H abstraction step Mo((CH₃)₃CN)2Cl₂* → Mo(CH₃C(CH₂)(CH₃)N)((CH₃)₃CN)Cl₂* + H* on molybdenum(110) at an Si precoverage of 11.4 nm⁻², in-plane cell area 1.75 nm² by RPBE//rev-vdW-DF2 (remark: the surface itself rearranges) => energy of the transition state relative to the gas-phase reactant 2.11 eV
*(CH₃)₂NNH₂ → *CH₃N(CH₂)NH₂ + *H on PF₃*-precovered Ru(0001), 2.9 PF₃* nm⁻², in-plane cell area 1.02 nm² by rev-vdW-DF2 (remark: this method missed its lab check on clean surfaces' barriers; any barrier to entering the layer is left out) => energy of the transition state relative to the gas-phase reactant -1.45 eV
reaction Rh(EtCp)(cod)* → Rh(cyclo[CH2CH2CHCHCH2CHCHCH])(EtCp)* + H* on Rh(111) precovered with 7.6 O per nm², 1.57 nm² cell, cod: 1,5-cyclooctadiene by RPBE//rev-vdW-DF2 (remark: the layer has a lower arrangement that the search missed; the layer rearranges into a higher form than its reference, and a lower one may exist; the search may have missed a lower arrangement of the layer; any barrier to entering the layer is left out) => energy of the transition state relative to the gas-phase reactant 1.76 eV
dissociation of adsorbed MoO₂Br₂ into adsorbed MoO₂Br and Br on the O-covered, Si-terminated Mo₃Si(110) surface (11.8 O nm⁻²), in-plane cell area 1.35 nm² by RPBE//rev-vdW-DF2 (remark: the layer has a lower arrangement that the search missed; the saddle has no imaginary mode on a rigid slab; the surface itself rearranges; the layer rearranges into a higher form than its reference, and a lower one may exist; any barrier to entering the layer is left out) => energy of the transition state relative to the gas-phase reactant 0.49 eV
reaction IrCp(CO)2* → Ir(cyclo[CCHCHCHCH])(CO)2* + H* on Ir(211) precovered with 7.7 O per nm², in-plane cell area 1.82 nm² by r2SCAN+rVV10//rev-vdW-DF2 (remark: the same calculation in rev-vdW-DF2 missed its lab check on clean surfaces' barriers; further bonds break past the saddle) => energy of the transition state relative to the gas-phase reactant -2.29 eV, energy of the transition state less that on the clean surface, both relative to the gas 2.53 eV
decomposition of SiHCl₃* to SiHCl₂* + Cl* over Ni/Si-terminated NiSi(111) in the presence of coadsorbed CO (8.6 nm⁻²), in-plane cell area 1.16 nm² by optB88-vdW//rev-vdW-DF2 (remark: the same calculation in rev-vdW-DF2 missed its lab check on clean surfaces' barriers; the barrier may be too high, as the path starts above the reactants' lowest state; the surface itself rearranges; the layer rearranges into a higher form than its reference, and a lower one may exist; further bonds break past the saddle) => energy of the transition state relative to the gas-phase reactant 1.93 eV, energy of the transition state less that on the clean surface, both relative to the gas 1.68 eV
loss of the Cp ligand from surface-bound AlH2Cp, with AlH₂ and Cp both left adsorbed, on Al/Ru-terminated RuAl(110) by r2SCAN+rVV10//rev-vdW-DF2 (remark: the same calculation in rev-vdW-DF2 missed its lab check; only an estimate, as no saddle converged; the slab's lower magnetic state isn't used; further bonds break past the saddle) => energy of the transition state relative to the gas-phase reactant -3.96 eV
the reaction SiI3N(C(CH3)(NCH3))(CH3)* → Me-amd* + SiI3* on Co/Si-terminated CoSi2(110), Me-amd: N,N'-dimethylacetamidinate by RPBE//rev-vdW-DF2 (remark: the saddle is mainly another motion than the bond's breaking; further bonds break past the saddle; the top lies below the separated reactants or products) => energy of the transition state relative to the gas-phase reactant 1.29 eV